Computed values

With r2SCAN meta-GGA, we obtain for BaPd<sub>2</sub>In<sub>2</sub> (space group I4/mmm) a real permittivity ε′ at 633 nm of -11 and an imaginary dielectric function ε<sub>2</sub>(633 nm) of 8.3. With r2SCAN meta-GGA, we obtain for La4NiB14 (space group P4/mnc) a real permittivity ε′ at 633 nm of 2.0 and an imaginary dielectric function ε<sub>2</sub>(633 nm) of 10. Calculations on Ti<sub>3</sub>Zn (space group I4/mmm) with r2SCAN meta-GGA yield a real permittivity ε′ at 633 nm of -2.5 and an imaginary dielectric function ε<sub>2</sub>(633 nm) of 27. With r2SCAN meta-GGA, we obtain for BaCa<sub>2</sub>MgIn<sub>4</sub> (space group R-3m) a real permittivity ε′ at 633 nm of -13 and an imaginary dielectric function ε<sub>2</sub>(633 nm) of 19. With r2SCAN meta-GGA, we obtain for NbFeCoIn (space group F-43m) a real permittivity ε′ at 633 nm of 6.8 and an imaginary dielectric function ε<sub>2</sub>(633 nm) of 22. Calculations on V<sub>3</sub>Au<sub>2</sub> (space group I4/mmm) with r2SCAN meta-GGA yield a real permittivity ε′ at 633 nm of 5.7 and an imaginary dielectric function ε<sub>2</sub>(633 nm) of 29. Calculations on SrYMgIn (space group P4mm) with r2SCAN meta-GGA yield a real permittivity ε′ at 633 nm of -5.5 and an imaginary dielectric function ε<sub>2</sub>(633 nm) of 16. Calculations on MoRhPt<sub>2</sub> (space group Pmm2) with r2SCAN meta-GGA yield a real permittivity ε′ at 633 nm of -4.6 and an imaginary dielectric function ε<sub>2</sub>(633 nm) of 47. With r2SCAN meta-GGA, we obtain for Ba2Au6Ge (space group P-3m1) a real permittivity ε′ at 633 nm of -5.8 and an imaginary dielectric function ε<sub>2</sub>(633 nm) of 18. Calculations on Hf<sub>2</sub>FeRh (space group P4/mmm) with r2SCAN meta-GGA yield a real permittivity ε′ at 633 nm of 3.4 and an imaginary dielectric function ε<sub>2</sub>(633 nm) of 16. Calculations on La<sub>3</sub>Pd<sub>2</sub>Cu<sub>4</sub> (space group C2/m) with r2SCAN meta-GGA yield a real permittivity ε′ at 633 nm of -1.2 and an imaginary dielectric function ε<sub>2</sub>(633 nm) of 9.1. Calculations on YbCd(OH)<sub>2</sub>Br<sub>2</sub> (space group P3m1) with r2SCAN+rVV10 yield a real permittivity ε′ at 633 nm of 4.0 and an imaginary dielectric function ε<sub>2</sub>(633 nm) of 0.71.